DFT results

We ran r2SCAN+rVV10 on KMgF3(100) grown on GaAs(100) and found that its work of separation is 0.645 J/m², its shortest distance across is 2.04 Å and its interface dipole is -0.663 eV.

We ran r2SCAN+rVV10 on Sr2Nb2O7(010) grown on ZrMo2O8(001) and found that its work of separation is 0.941 J/m², its shortest distance across is 2.07 Å and its interface dipole is -0.826 eV.

When Fm-3m NaCl(100) on P213 FeSi(100) is calculated with r2SCAN+rVV10 with HSE06 band edges, the valence offset (film less substrate) is -3.83 eV and the conduction offset (film less substrate) is 1.40 eV.

We ran r²SCAN on Mg2NiO4 (#65) and found that its formation energy is -2.17 eV per atom.

When the monolayer ZrS3/IrTe2 interface is calculated with r2SCAN+rVV10 with HSE06 band edges (remark: this method failed a lab check: a barrier's change between two contacts, against spectra), the electron barrier is 0.406 eV and the hole barrier is 1.62 eV.

We ran r2SCAN+rVV10 with HSE06 band edges on the Si(100)/SrZnF4(001) heterointerface and found that its valence offset (film less substrate) is 5.48 eV and its conduction offset (film less substrate) is -1.06 eV.

We ran r2SCAN+rVV10 on NaBr(100) grown on RbYS2(0001) and found that its work of separation is 0.128 J/m², its shortest distance across is 3.37 Å and its interface dipole is 0.446 eV.

We ran r2SCAN+rVV10 on KCl(110) grown on SnSe(100) (Pnma), fit 2 and found that its work of separation is 0.289 J/m², its shortest distance across is 3.13 Å and its interface dipole is -0.516 eV.

We ran r2SCAN+rVV10 with HSE06 band edges on the RuAs2(010)/La4Ti3O12(01-12) heterointerface and found that its valence offset (film less substrate) is 2.06 eV and its conduction offset (film less substrate) is -1.44 eV.

When F-43m CuI(110) on Pbcn MgTe2O5(001) is calculated with r2SCAN+rVV10 with HSE06 band edges, the valence offset (film less substrate) is -0.350 eV and the conduction offset (film less substrate) is -1.07 eV.

We ran r2SCAN+rVV10 on AlN(11-20) grown on Si(110) and found that its work of separation is 2.28 J/m², its shortest distance across is 1.80 Å and its interface dipole is -1.39 eV.

When ZrS2 on Mo0.25W0.75S2 is calculated with r2SCAN+rVV10 with HSE06 band edges, the electron barrier from the lower sheet into the upper is -1.06 eV.

When the (114) face of MgPd11P2 (#123) is calculated with r²SCAN, the work function is 4.87 eV.

We ran r2SCAN+rVV10 with HSE06 band edges on the RbCaF3(110)/LaYO3(001) heterointerface and found that its valence offset (film less substrate) is -3.42 eV and its conduction offset (film less substrate) is -1.05 eV.

When Mo(110) grown on ScVO4(110) is calculated with r2SCAN+rVV10 (remark: this method failed a lab check: work of separation), the work of separation is 1.96 J/m².

We ran r2SCAN+rVV10 with HSE06 band edges on the cubic ZnS(110)/CuAlS2(110) heterointerface and found that its valence offset (film less substrate) is -0.645 eV and its conduction offset (film less substrate) is -0.377 eV.

When Cd(0001)/β-gallia-type Al2O3(100) is calculated with r2SCAN+rVV10 with HSE06 band edges, the electron barrier is 2.43 eV.

When the (20-21) face of Hf6PtAlSb (#174) is calculated with r²SCAN, the surface energy is 1.92 J/m².

When TiSi2(010) (Cmcm) grown on SnSe(100) (Pnma) is calculated with r2SCAN+rVV10, the shortest distance across is 2.61 Å and the interface dipole is -0.0443 eV.

When the SrHCl(001)/CaHI(001) heterointerface is calculated with r2SCAN+rVV10 with HSE06 band edges, the valence offset (film less substrate) is -0.281 eV and the conduction offset (film less substrate) is 0.847 eV.

When the CaO(100)/Ca2SnO4(010) heterointerface, fit 2 is calculated with r2SCAN+rVV10 with HSE06 band edges, the valence offset (film less substrate) is 0.420 eV and the conduction offset (film less substrate) is 1.26 eV.

When CoNi (#51) is calculated with GGA-PBEsol, the formation energy is -0.01 eV per atom.

We ran r2SCAN+rVV10 on Fd-3m MgAl2O4(110) on F-43m GaP(110) and found that its work of separation is 1.14 J/m², its shortest distance across is 1.94 Å and its interface dipole is -1.00 eV.

When P42/nmc ZrO2(001) on R-3m Sr3V2O8(01-12) is calculated with r2SCAN+rVV10 with HSE06 band edges, the valence offset (film less substrate) is 0.287 eV and the conduction offset (film less substrate) is 0.746 eV.

When HfW2GaC2 (#194) is calculated with r²SCAN, the volume is 12.8 Å³ per atom.

When GaAs(100) grown on CaGeN2(001) is calculated with r2SCAN+rVV10, the work of separation is 2.89 J/m², the shortest distance across is 1.98 Å and the interface dipole is 2.12 eV.

When ScTi2C3 (#139) is calculated with r²SCAN, the volume is 10.9 Å³ per atom.

We ran r2SCAN+rVV10 on Ti(0001)/BaO-terminated BaZrO3(001) and found that its spacing is 2.47 Å.

We ran HSE06+SOC on a Si0.8125Ge0.125Sn0.0625/Si0.875Ge0.125 heterostructure, coherently strained to (001)-oriented Si0.875Ge0.125 and found that its electron barrier from the first layer into the second is 0.00976 eV, its hole barrier from the first layer into the second is 0.241 eV, its calculated first layer's gap is 0.820 eV and its calculated second layer's gap is 1.07 eV.

We ran HSE06+SOC on a Ge0.875Sn0.125/Si0.40625Ge0.59375 heterostructure, coherently strained to (001)-oriented Si0.5Ge0.5 and found that its hole barrier from the first layer into the second is 0.681 eV and its calculated second layer's gap is 0.955 eV.

We ran r2SCAN with hybrid band edges on a BeSiO3 gate dielectric on GaN (remark: a learned potential made the glass; this method failed a lab check: barrier for electrons) and found that its electron barrier is 4.30 eV.

We ran r2SCAN+rVV10 with HSE06 band edges on the GaAs(100)/ZnAs2(100) heterointerface and found that its valence offset (film less substrate) is -0.273 eV and its conduction offset (film less substrate) is 0.153 eV.